crystal	case	method	remark	ΔE_f, charge state +1 [eV]	ΔE_f, charge state -1 [eV]
interstitial H near the interface of SiO2 on Si0.5Ge0.5(001) strained to Si	5.4 Å into the amorphous SiO2 from interface 1, bonded to 1 O at charge +1, bonded to 1 Si at charge -1, Fermi level at the VBM of Si0.5Ge0.5, against H2 molecules	DFT (r2SCAN)	one site in one model; its depth differs with its charge; not checked against measurements	1.62	1.90